Calculated properties

crystal  symmetry  functional  result
ZrTi$_{2}$In$_{4}$  I4/mmm  r2SCAN meta-GGA  ε$_{2}$^inter(3 eV) 12; ε$_{2}$^inter(5 eV) 16
ZrTaCo$_{2}$  Amm2  r2SCAN meta-GGA  ε$_{2}$^inter(0.5 eV) 46; ε$_{2}$^inter(0.75 eV) 46; ε$_{2}$^inter(1 eV) 40; ε$_{2}$^inter(1.25 eV) 35; ε$_{2}$^inter(1.5 eV) 31; ε$_{2}$^inter(2 eV) 26
IrPt$_{3}$Sn$_{4}$  P2/m  r2SCAN meta-GGA  ε$_{2}$^inter(3 eV) 10; ε$_{2}$^inter(5 eV) 10
AgGa2Se4  P-42m  r2SCAN+rVV10  ε$_{2}$^inter(0.5 eV) 4.1; ε$_{2}$^inter(0.75 eV) 2.4; ε$_{2}$^inter(1 eV) 1.5; ε$_{2}$^inter(1.25 eV) 1.9; ε$_{2}$^inter(1.5 eV) 2.0; ε$_{2}$^inter(2 eV) 1.8
Y2RuZn2  C2/m  r2SCAN meta-GGA  ε$_{2}$^inter(3 eV) 12; ε$_{2}$^inter(5 eV) 4.9
CaCu$_{2}$Ge$_{2}$  I4/mmm  r2SCAN meta-GGA  ε$_{2}$^inter(0.5 eV) 24; ε$_{2}$^inter(0.75 eV) 20; ε$_{2}$^inter(1 eV) 12; ε$_{2}$^inter(1.25 eV) 9.8; ε$_{2}$^inter(1.5 eV) 8.1; ε$_{2}$^inter(2 eV) 8.9
La$_{3}$Ir$_{2}$Ge$_{3}$  Cmcm  r2SCAN meta-GGA  ε$_{2}$^inter(3 eV) 13; ε$_{2}$^inter(5 eV) 9.3
Ba$_{5}$Mg$_{4}$Au$_{4}$  I4/m  r2SCAN meta-GGA  ε$_{2}$^inter(0.5 eV) 63; ε$_{2}$^inter(0.75 eV) 52; ε$_{2}$^inter(1 eV) 35; ε$_{2}$^inter(1.25 eV) 25; ε$_{2}$^inter(1.5 eV) 22; ε$_{2}$^inter(2 eV) 11
As$_{10}$Te$_{3}$  R$\bar{3}$m  r2SCAN+rVV10  ε$_{2}$^inter(3 eV) 23; ε$_{2}$^inter(5 eV) 6.1
TiNb$_{2}$Ge$_{6}$  C222  r2SCAN meta-GGA  ε$_{2}$^inter(0.5 eV) 39; ε$_{2}$^inter(0.75 eV) 31; ε$_{2}$^inter(1 eV) 26; ε$_{2}$^inter(1.25 eV) 24; ε$_{2}$^inter(1.5 eV) 24; ε$_{2}$^inter(2 eV) 34
MgFeGa  P4/nmm  r2SCAN meta-GGA  ε$_{2}$^inter(3 eV) 14; ε$_{2}$^inter(5 eV) 8.4
ZrMnPt$_{2}$  I4/mmm  r2SCAN meta-GGA  ε$_{2}$^inter(3 eV) 15; ε$_{2}$^inter(5 eV) 12
YNiCuIn  F-43m  r2SCAN meta-GGA  ε$_{2}$^inter(3 eV) 6.7; ε$_{2}$^inter(5 eV) 11
CrRh4Pt4  I4/mmm  r2SCAN meta-GGA  ε$_{2}$^inter(0.5 eV) 177; ε$_{2}$^inter(0.75 eV) 90; ε$_{2}$^inter(1 eV) 65; ε$_{2}$^inter(1.25 eV) 48; ε$_{2}$^inter(1.5 eV) 39; ε$_{2}$^inter(2 eV) 30
Sc2NbRu3  Cmmm  r2SCAN meta-GGA  ε$_{2}$^inter(3 eV) 23; ε$_{2}$^inter(5 eV) 15
Ni$_{4}$Ge$_{3}$Te  Pmm2  r2SCAN meta-GGA  ε$_{2}$^inter(3 eV) 11; ε$_{2}$^inter(5 eV) 8.6
Y$_{2}$Rh$_{4}$IrB$_{4}$  Fmmm  r2SCAN meta-GGA  ε$_{2}$^inter(3 eV) 11; ε$_{2}$^inter(5 eV) 8.4
SrCa$_{2}$MgPd  P4/mmm  r2SCAN meta-GGA  ε$_{2}$^inter(3 eV) 3.4; ε$_{2}$^inter(5 eV) 3.2
CuAuAl$_{2}$  Pmm2  r2SCAN meta-GGA  ε$_{2}$^inter(0.5 eV) 52; ε$_{2}$^inter(0.75 eV) 54; ε$_{2}$^inter(1 eV) 52; ε$_{2}$^inter(1.25 eV) 56; ε$_{2}$^inter(1.5 eV) 40; ε$_{2}$^inter(2 eV) 25
Ca$_{5}$Ag$_{2}$In  I4/mcm  r2SCAN meta-GGA  ε$_{2}$^inter(0.5 eV) 74; ε$_{2}$^inter(0.75 eV) 45; ε$_{2}$^inter(1 eV) 35; ε$_{2}$^inter(1.25 eV) 27; ε$_{2}$^inter(1.5 eV) 17; ε$_{2}$^inter(2 eV) 8.9
Ti$_{2}$Nb$_{8}$Rh  C2/m  r2SCAN meta-GGA  ε$_{2}$^inter(3 eV) 18; ε$_{2}$^inter(5 eV) 15
Sc$_{2}$Zn$_{4}$Al$_{3}$  Cmce  r2SCAN meta-GGA  ε$_{2}$^inter(3 eV) 15; ε$_{2}$^inter(5 eV) 8.9
Hf$_{3}$ZrC$_{2}$Se$_{2}$  P3m1  r2SCAN meta-GGA  ε$_{2}$^inter(0.5 eV) 38; ε$_{2}$^inter(0.75 eV) 31; ε$_{2}$^inter(1 eV) 31; ε$_{2}$^inter(1.25 eV) 28; ε$_{2}$^inter(1.5 eV) 24; ε$_{2}$^inter(2 eV) 12
Pd$_{4}$Si  Cmmm  r2SCAN meta-GGA  ε$_{2}$^inter(0.5 eV) 74; ε$_{2}$^inter(0.75 eV) 25; ε$_{2}$^inter(1 eV) 22; ε$_{2}$^inter(1.25 eV) 23; ε$_{2}$^inter(1.5 eV) 21; ε$_{2}$^inter(2 eV) 15
Sr$_{3}$Pt$_{4}$In$_{4}$  Immm  r2SCAN meta-GGA  ε$_{2}$^inter(0.5 eV) 65; ε$_{2}$^inter(0.75 eV) 36; ε$_{2}$^inter(1 eV) 34; ε$_{2}$^inter(1.25 eV) 28; ε$_{2}$^inter(1.5 eV) 23; ε$_{2}$^inter(2 eV) 13
GdCu  Pm-3m  r2SCAN meta-GGA  ε$_{2}$^inter(3 eV) 8.9; ε$_{2}$^inter(5 eV) 10
Au$_{4}$Ga$_{3}$  I4/mmm  r2SCAN meta-GGA  ε$_{2}$^inter(3 eV) 14; ε$_{2}$^inter(5 eV) 5.0
Pd$_{4}$Au$_{3}$Sb$_{2}$  C2/m  r2SCAN meta-GGA  ε$_{2}$^inter(3 eV) 9.5; ε$_{2}$^inter(5 eV) 7.1
Y$_{5}$Ge$_{3}$  P6$_{3}$/mcm  r2SCAN meta-GGA  ε$_{2}$^inter(0.5 eV) 18; ε$_{2}$^inter(0.75 eV) 19; ε$_{2}$^inter(1 eV) 13; ε$_{2}$^inter(1.25 eV) 14; ε$_{2}$^inter(1.5 eV) 20; ε$_{2}$^inter(2 eV) 17
PtAuSb  C2/m  r2SCAN meta-GGA  ε$_{2}$^inter(0.5 eV) 89; ε$_{2}$^inter(0.75 eV) 67; ε$_{2}$^inter(1 eV) 52; ε$_{2}$^inter(1.25 eV) 38; ε$_{2}$^inter(1.5 eV) 28; ε$_{2}$^inter(2 eV) 22
CaCo2Ga2  I4/mmm  r2SCAN meta-GGA  ε$_{2}$^inter(3 eV) 9.6; ε$_{2}$^inter(5 eV) 5.3
V2CrSi  Ama2  r2SCAN meta-GGA  ε$_{2}$^inter(3 eV) 24; ε$_{2}$^inter(5 eV) 8.2